First-principles data

CaRuAs (#129), on the lattice of BaRuAs
functional: PBEsol+DMFT
maximum long-time d-shell magnetic moment in the paramagnetic phase: 0.089 Bohr magnetons
maximum short-time (τ = 0) d-shell moment: 1.455 Bohr magnetons
quasiparticle mass renormalisation: 1.083

Ti₅Ga (#65), on the lattice of Ti5Sn
functional: PBEsol+DMFT
maximum long-time d-shell magnetic moment in the paramagnetic phase: 0.348 Bohr magnetons
maximum short-time (τ = 0) d-shell moment: 1.689 Bohr magnetons
quasiparticle mass renormalisation: 1.282